the study of adsorption in HSE06 (starting from r2SCAN's structures) run on orthorhombic CsIn3O5(101) slab [Pnma] finished: NH3 adsorption energy (HSE06) = -0.60 eV
the study of adsorption in HSE06 (starting from r2SCAN's structures) run on zircon-type NbBO4(101) slab, slab: large finished: NH3 adsorption energy (HSE06) = -0.81 eV
the study of adsorption in HSE06 (starting from r2SCAN's structures) run on cubic LaAlO3(110) slab [Pm-3m] finished: NH3 adsorption energy (HSE06) = -0.98 eV
the study of adsorption in HSE06 (starting from r2SCAN's structures) run on orthorhombic MgCrO4(011) slab [Cmcm] finished: NH3 adsorption energy (HSE06) = -0.99 eV
the study of adsorption in HSE06 (starting from r2SCAN+rVV10's structures) run on chalcopyrite ZnSnAs2(110) slab finished: NH3 adsorption energy (HSE06) = -1.04 eV